First-principles data

GFN1-xTB (tight binding) gives AlGa$_{3}$In$_{4}$N$_{8}$ in P3m1, No. 156 ((11$\bar{2}$0) biaxial strain, ε = -1%) an energy relative to the unstrained structure of 1.481 meV per atom and a mean in-plane stress σ$_{∥}$ (positive = tensile) of -1.595 GPa.
PBE+D3(BJ) predicts that ScSbSe$_{2}$Te in R3m, No. 160 ((0001) biaxial strain, ε = -0.8%) has an energy relative to the unstrained structure of 1.112 meV per atom and a mean in-plane stress σ$_{∥}$ (positive = tensile) of -0.763 GPa.
GGA-PBEsol gives rock-salt SnTe in Fm$\bar{3}$m, No. 225 (under biaxial strain of +2% in the (001) plane, other dimensions fixed) an energy relative to the unstrained structure of 10.03 meV per atom and a mean in-plane stress σ$_{∥}$ (positive = tensile) of 2.454 GPa.
PET-MAD-S 1.6 (machine-learned potential) gives WC-type NbN in P-6m2 (+0.75% shear strain between [0001] and [1-100]) an energy relative to the unstrained structure of 0.321 meV per atom and a shear stress of 1.424 GPa.
PET-OMAD-S (machine-learned potential) predicts that argutite (GeO$_{2}$) (uniaxially strained by -1.5% along [001]) has an energy relative to the unstrained structure of 2.812 meV per atom and a uniaxial stress σ (positive in tension) of -6.392 GPa.
CHGNet 0.3.0 (machine-learned potential) predicts that ZnMgTe$_{2}$ in P3m1, No. 156 ((0001) biaxial strain, ε = -1.6%) has an energy relative to the unstrained structure of 2.087 meV per atom and a mean in-plane stress σ$_{∥}$ (positive = tensile) of -0.651 GPa.
MACE-MPA-0 (machine-learned potential) gives Pb$_{5}$S$_{3}$Te$_{2}$ in R$\bar{3}$m, No. 166 ((0001) biaxial strain, ε = -1.6%) an energy relative to the unstrained structure of 2.931 meV per atom and a mean in-plane stress σ$_{∥}$ (positive = tensile) of -0.968 GPa.
PET-OMat-S (machine-learned potential) predicts that VFe2Al in Fm-3m (-4.5% uniaxial strain along [001], other dimensions held) has an energy relative to the unstrained structure of 32.57 meV per atom and a uniaxial stress σ (positive in tension) of -21.15 GPa.
RPBE gives a 2D slab of GeSe (ε$_{biax}$ = +1.5% in plane) (remark: doubtful: it relaxed to a cell whose proportions differ from the given one's by over 8%) an energy relative to the unstrained structure of 2.682 meV per atom and a mean in-plane 2D stress (positive = tensile) of 0.522 N/m.
GGA-PBEsol predicts that M'-type TaYO$_{4}$ ((010) biaxial strain, ε = +1.2%) has an energy relative to the unstrained structure of 3.504 meV per atom and a mean in-plane stress σ$_{∥}$ (positive = tensile) of 3.973 GPa.
GGA-PBE gives ZnCdSeS in Pmm2, No. 25 ((001) biaxial strain, ε = -1%) an energy relative to the unstrained structure of 1.106 meV per atom and a mean in-plane stress σ$_{∥}$ (positive = tensile) of -0.615 GPa.
GGA-PBEsol predicts that Sn$_{3}$Si$_{5}$ in P$\bar{4}$3m, No. 215 (uniaxially strained by +2.4% along [111]) has an energy relative to the unstrained structure of 5.512 meV per atom and a uniaxial stress σ (positive in tension) of 2.919 GPa.
rigid-ion Morse (force field) predicts that Cu$_{2}$O in Pn$\bar{3}$m, No. 224 ((111) biaxial strain, ε = +1.2%) has an energy relative to the unstrained structure of 1.221 meV per atom and a mean in-plane stress σ$_{∥}$ (positive = tensile) of 1.310 GPa.
r2SCAN meta-GGA predicts that BN in F$\bar{4}$3m, No. 216 (uniaxially strained by -2.4% along [110]) has an energy relative to the unstrained structure of 10.39 meV per atom and a uniaxial stress σ (positive in tension) of -24.13 GPa.
GGA-PBE gives spinel CdLu$_{2}$S$_{4}$ (under biaxial strain of +1.6% in the (001) plane, other dimensions fixed) an energy relative to the unstrained structure of 4.866 meV per atom and a mean in-plane stress σ$_{∥}$ (positive = tensile) of 2.130 GPa.
PET-OMat-S (machine-learned potential) predicts that ZnMnS$_{2}$ in Cm, No. 8 ((010) biaxial strain, ε = +0.75%) has an energy relative to the unstrained structure of 0.767 meV per atom and a mean in-plane stress σ$_{∥}$ (positive = tensile) of 0.786 GPa.